Simulation summary

Compound, Symmetry, Case, Method, Remark, Absorption onset (α = 1 μm⁻¹) [eV]
YSeF, P63/mmc, -, "r²SCAN with independent particles and HSE06's gap, where absorption reaches 1 per μm", "by direct transitions alone, 0.88 eV above the indirect gap", 3.59
Ca3MgTiN4, Pnna, -, "r²SCAN with independent particles and HSE06's gap, where absorption reaches 1 per μm", -, 3.48
KBaSb, F-43m, -, "r²SCAN+rVV10 with independent particles and HSE06's gap, where absorption reaches 1 per μm", "by direct transitions alone, 0.15 eV above the indirect gap", 1.97
NaBa3SnSb, Pmn2_1, "gap: G0W0, wavelength: 1064, thickness: 500", "r²SCAN+rVV10 with independent particles and G0W0's gap, where absorption reaches 1 per μm", -, 0.66